DFT results

Crystal & Symmetry & System & Functional & Remark & Result & lab value \\
\hline
MgCdGe2As4 & I-4 & at 2 GPa & DD-r2SCANH & - & calculated band gap 1.30 eV & - \\
Hf$_{2}$TiRu$_{3}$Fe$_{3}$Ge$_{3}$ & Imm2, #44 & - & AM05 & doubtful: it includes the strain energy of another functional's geometry & formation energy -0.56 eV per atom & - \\
Sr$_{2}$SiF$_{8}$ & C2/m, #12 & - & r2SCANh & - & calculated band gap 8.66 eV & - \\
Sn$_{2}$Ge$_{3}$S$_{2}$Se$_{3}$ & R3m, #160 & at 1 GPa & r²SCAN & doubtful: the gap is so narrow that the bands may be crossed or inverted & calculated band gap 0.14 eV & - \\
As4Te4SeS & P2/m & - & r2SCAN+rVV10 & - & electron effective mass 0.10 electron masses & - \\
Li$_{3}$Tl & Fm$\bar{3}$m, #225 & at 3 GPa & PET-OMAD-S (machine-learned potential) & - & lowest optical phonon at the zone centre (negative if imaginary) 215.4 cm⁻¹ & - \\
BeCdGeSO3 & P1 & - & PBEsol & - & mean electronic relative permittivity 4.496; long-wavelength refractive index (mean over directions) 2.120 & - \\
Ag$_{2}$CdSnS$_{2}$Se$_{2}$ & Fmm2, #42 & - & PBEsol & - & shear modulus (Hill average) 14.43 GPa; Young's modulus (Hill average) 39.95 GPa; Poisson's ratio (Hill average) 0.384; longitudinal speed of sound in a polycrystal 3.745 km/s; transverse speed of sound in a polycrystal 1.626 km/s; elastic Debye temperature 185.9 K & - \\
FrPtF$_{6}$ & R$\bar{3}$m, #166 & +2% biaxial strain in the (0001) plane, other dimensions held & HSE03 & - & density of states within about 0.2 eV of the Fermi level 0.697 states/eV per atom; energy relative to the unstrained cell -0.479 meV/atom; mean in-plane stress, positive in tension 0.160 GPa & - \\
Nb$_{2}$MoW & Imm2, #44 & - & r²SCAN & - & density of states within about 0.4 eV of the Fermi level 0.697 states/eV per atom; highest zone-centre vibration of the computed cell 255.6 cm⁻¹; energy of mixing from NbW and NbMo in the Fd-3m structure 0.386 meV/atom & - \\
CdC2N2Se2 & C2/c & - & HSE06 & - & calculated band gap 3.41 eV & - \\
Mg2Zn2SSe3 & P3m1 & +2% uniaxial strain along [11-20] & r2SCAN+D3(BJ)-ATM & - & energy relative to the unstrained cell 1.740 meV/atom; uniaxial stress, positive in tension 1.180 GPa & - \\
In$_{5}$P$_{2}$As$_{3}$ & I$\bar{4}$m2, #119 & - & r²SCAN & - & transverse speed of sound in a polycrystal 2.441 km/s; elastic Debye temperature 268.9 K & - \\
MgAg$_{6}$Al & P$\bar{6}$m2, #187 & - & MACE-MPA-0 (machine-learned potential) & - & bulk modulus 77 GPa & - \\
AuAlS$_{2}$ & P2/c, #13 & +2.25% uniaxial strain along [001] & WC & - & volume 18.8 Å³ per atom & - \\
InGaN$_{2}$ & Cm, #8 & - & PBEsol & - & shear modulus (Hill average) 74.16 GPa; Young's modulus (Hill average) 192.1 GPa; highest zone-centre vibration of the computed cell 636.5 cm⁻¹; energy of mixing from InN and GaN in the P63mc structure 54.65 meV/atom; Poisson's ratio (Hill average) 0.295; Vickers hardness (empirical estimate) 11.20 GPa & - \\
CaCdSe$_{2}$ & P4/mmm, #123 & - & MACE-MPA-0 (machine-learned potential) & - & bulk modulus 50 GPa & - \\
NbZr$_{2}$C & Cmcm, #63 & +3% biaxial strain in the (010) plane & HSEsol & - & calculated band gap 0.00 eV & - \\
GaGe$_{2}$Sb & I$\bar{4}$2d, #122 & - & HSE06 & - & formation energy -0.01 eV per atom & - \\
WNi$_{2}$Al & P6$_{3}$/mmc, #194 & - & OFR2 & - & volume 12.7 Å³ per atom & - \\
Ti$_{2}$Te & P6$_{3}$/mmc, #194 & on the lattice of Pt2Te & PBEsol & - & magnetic moment 0.48 μB per atom & - \\
VWO5 & Amm2 & on the lattice of RuWO5 & optB88-vdW & - & calculated band gap 0.00 eV & - \\
Zr$_{3}$FeRh$_{2}$ & P4/mmm, #123 & - & SevenNet-0 (machine-learned potential) & doubtful: it relaxed to a cell whose proportions differ from the given one's by over 8% & lowest optical phonon at the zone centre (negative if imaginary) 56.61 cm⁻¹ & - \\
Zn$_{5}$Hg$_{3}$S$_{8}$ & P3m1, #156 & - & PET-OMat-S (machine-learned potential) & - & lowest optical phonon at the zone centre (negative if imaginary) 19.83 cm⁻¹ & - \\
HfSc$_{2}$Ru$_{3}$ & P4/mmm, #123 & - & optB88-vdW & doubtful: it includes the strain energy of another functional's geometry & formation energy -0.73 eV per atom & - \\
Cd$_{2}$Al$_{2}$SiGeN$_{6}$ & P1, #1 & - & PBEsol & - & electron effective mass 0.27 electron masses & - \\
yttrium orthoniobate (YNbO$_{4}$) & P2/c, #13 & - & PET-OMAD-S (machine-learned potential) & without LO-TO splitting & highest zone-center phonon 783 cm⁻¹ & YNbO4 (M fergusonite (monoclinic), C2/c): highest zone-centre phonon = 815 cm⁻¹ (powder, Raman-active modes only, Raman spectroscopy) \\
tin monotelluride (SnTe) & R$\bar{3}$m, #166 & -0.75% biaxial strain in the (0001) plane & r2SCAN+rVV10 & - & lattice constant a 4.265 Å; lattice constant c 25.39 Å; density 6.134 g/cm³; mean distance to the nearest neighbour 2.926 Å; shortest distance from Sn to its first shell of neighbours 2.926 Å; longest distance from Sn to its first shell of neighbours 2.926 Å & unstrained SnTe (Fm-3m): density = 6.445 g/cm³ (single crystal, 300 K) \\
In$_{3}$Ga$_{5}$Se$_{5}$S$_{3}$ & P3m1, #156 & at 4 GPa & PET-MAD-S 1.6+D3(BJ) (machine-learned potential) & - & lowest optical phonon at the zone centre (negative if imaginary) 18.89 cm⁻¹ & - \\
sodium tetrathiotantalate (Na$_{3}$TaS$_{4}$) & I$\bar{4}$2m, #121 & - & r2SCAN+D3(BJ)-ATM & - & electron effective mass 1.12 electron masses & - \\
In7SnPb & P312 & - & PET-OMAD-S (machine-learned potential) & - & transverse speed of sound in a polycrystal 0.790 km/s; elastic Debye temperature 90.09 K & - \\
Ga$_{2}$S$_{2}$Te & Cc, #9 & -1.5% uniaxial strain along [100] & PBEsol & - & volume 24.9 Å³ per atom & - \\